First-principles data

Calculations on Bi<sub>2</sub>Ag<sub>2</sub>CuFr<sub>3</sub> (space group P-1, no. 2) (P-1 site ordering, fraction of unlike pairs = 67%) with HSE06 (remark: doubtful: it includes the strain energy of another functional's geometry) yield an energy relative to the C2/m order with 67% unlike pairs of -1.260 meV/atom. With PET-OMAD-S+D3(BJ) (machine-learned potential), we obtain for Pt<sub>2</sub>SnHfS<sub>8</sub> (space group C2/m, no. 12) an energy relative to the C2/m order with 67% unlike pairs of -0.238 meV/atom. Calculations on CsAgAu2Se2 (space group P-1) with r2SCAN yield an energy relative to the C2/m order with 67% unlike pairs of 0.025 meV/atom. With LC-ωPBE, we obtain for Cu<sub>2</sub>AgFrS<sub>2</sub> (space group C2/c, no. 15) (P-1-type ordering) (remark: doubtful: it includes the strain energy of another functional's geometry) an energy relative to the C2/m order with 67% unlike pairs of 0.250 meV/atom. With HSE06, we obtain for Hg<sub>2</sub>ZnCd<sub>3</sub>O<sub>6</sub> (space group C2/m, no. 12) (C2/m site ordering, fraction of unlike pairs = 33%) (remark: doubtful: it includes the strain energy of another functional's geometry) an energy relative to the C2/m order with 67% unlike pairs of -11.80 meV/atom.